Calculations on the reaction Si-C + HCl → Si-Cl + H-C of one molecule with one Si-C bond in amorphous hydrogenated silicon carbonitride (a-SiCN:H) containing 39 at.% hydrogen (Si36N22C28H54 model) (at one 1.85 Å bond picked as typical, with the attacked Si bonded to 1 H, 1 N and 2 C, and the leaving C to 1 H and 3 Si at angles of 106°, 110° and 116° to the bond, at the transition state) with r2SCAN+rVV10 (remark: the glass is a bond-switching model; the highest of 2 saddles) yield a net atomic charge on the attacked Si (Bader) of 2.79 e, a Bader charge on the leaving C atom of -1.69 e, a Bader charge of the molecule-derived Cl of -0.73 e and a Bader charge q(H) of the transferred atom of 0.06 e.